[ωB97M-V with measured sublimation enthalpies and rev-vdW-DF2's formation energy of the solid] the reaction Ni(iPr-amd)2(g) + 2/3 Si3H8(g) → NiSi2(s) + 2 CH3CH(CH3)NCCH2(g) + 2 CH3CN(g) + C2H2(g) + 20/3 H2(g), iPr-amd: N,N'-diisopropylacetamidinate (remark: this method missed its lab check): ΔH_r at 298 K = 5.98 eV
[CCSD(T)//ωB97X-D3(BJ)] gaseous Y(SH)2, name: bis(sulfanyl)yttrium (remark: not checked against measurements): first vertical ionization energy = 6.45 eV, IP_ad = 6.27 eV, vertical electron affinity (VEA) = 1.51 eV, adiabatic electron affinity (AEA) = 1.63 eV, vertical detachment energy of the anion = 1.64 eV
[r2SCAN+rVV10] benzotriazole adsorbed on bare RuAl(110), coverage 1.00 per nm², intact: adsorption-induced deformation energy of the surface = 0.53 eV, adsorbate preparation energy = 1.56 eV, ΔE_int of the deformed adsorbate and slab = -4.81 eV, change in nonlocal dispersion energy on adsorption = -0.78 eV
[ωB97M-V/SMD//B3LYP-D4] H3O⁺-assisted cleavage of the Si–N bond of Si(NH2)2F-NH2 (a Si3N4 model cluster) by HF in water, 3 further explicit waters, etchant at 1 mol/L, its parts already together, associative path (remark: this method missed its lab check; a lower path may exist; ωB97M-V's Si-N barriers are far below those from measured etch rates): gas-phase electronic contribution to the activation free energy at 25 °C = 42.5 kJ mol⁻¹, implicit solvation contribution to the free energy barrier at 25 °C = 21.8 kJ mol⁻¹, ZPE part of the Gibbs barrier (25 °C) = -9.3 kJ mol⁻¹, thermal enthalpy component of the free energy barrier at 25 °C = 3.0 kJ mol⁻¹, entropy correction (-TΔS) to the Gibbs activation energy at 25 °C = -6.2 kJ mol⁻¹
[ωB97M-V//ωB97X-D3(BJ)] gas-phase dissociation WOCl4(PMe3)⁺ (in loosely held pieces) → WOCl3(PMe3)⁺ + Cl (remark: not checked against measurements): ΔE_diss(0 K) = 1.14 eV
[ωB97M-V//ωB97X-D3(BJ)] gas-phase reaction e + Re(OH)2 → OH⁺ + Re(OH) + 2e (remark: not checked against measurements; a ground state's spin is unsure): thermodynamic energy threshold E_thr at 0 K = 17.54 eV
[LAK ΔSCF on r2SCAN geometries] low-density amorphous InGaZnO4 (5.53 g/cm³), O atom (neighbours Ga at 1.91 Å (which has 5 O), Zn at 2.01 Å (4 O), Zn at 2.03 Å (4 O), Zn at 2.19 Å (5 O)), defect-free, quenched sample 5 (remark: not checked against measurements; a learned potential made the glass): E_B(O 1s) − ⟨E_B(O 1s, defect-free film)⟩ = 0.09 eV
[rev-vdW-DF2] adsorbed TaF4 on ε-TaN(10-11) (N termination) (remark: this method missed its lab check): energy of adsorption (negative = exothermic) = -4.44 eV, formation energy E_f with respect to solid tantalum and gaseous HF and H2 = -7.32 eV
[r²SCAN] C (Fd-3m), under a constant hydrostatic tension of 2 GPa, in shear on (111) along [11-2], other stresses relaxed, stress and strain counted from the hydrostatic state (remark: not checked against measurements): ideal shear strength (ISS) taken as the first peak in true stress = 96.2 GPa, critical engineering shear strain at the stress peak = 30.2 %
[r2SCAN molecular dynamics] (100)-oriented TiN with 11.2 × 10¹⁴ fluorine atoms/cm² added to its bare surface, recoil ejection of F from the surface, kick along the outward normal to the F atom, which has 1 F-Ti bond to the surface and is outermost, 0.71 nm² cell at 0 K (remark: not checked against measurements; from the kinematics of one elastic head-on hit from behind, so not a sputtering threshold): incident He ion energy E_i at which T_max reaches the recoil threshold = 10.9 eV, incident Ne ion energy E_i at which T_max reaches the recoil threshold = 6.28 eV, incident Ar ion energy E_i at which T_max reaches the recoil threshold = 7.18 eV, incident Kr ion energy E_i at which T_max reaches the recoil threshold = 10.4 eV, incident Xe ion energy E_i at which T_max reaches the recoil threshold = 14.2 eV, incident e⁻ energy at the onset of ejection by direct momentum transfer = 51.7 keV
[HISS] N on O's site in amorphous In-Ga-Zn oxide (In:Ga:Zn = 5:1:3), at an O site originally bonded to Ga at 1.92 Å, Zn at 2.14 Å, In at 2.26 Å, In at 2.28 Å (remark: a learned potential made the glass; not checked against measurements, and a related check on crystals missed; a single hole may be bound too weakly; one site in one model): effective two-electron correlation energy (U_eff) = -1.34 eV
[r²SCAN] Si, Ta_Si, net spin 0 μB at charge +1 and 1 μB at charge 0 (remark: such values missed their lab check): ΔE_rel at q = +1, initial geometry q = 0 = 0.10 eV, ΔE_rel at q = 0, initial geometry q = +1 = 0.47 eV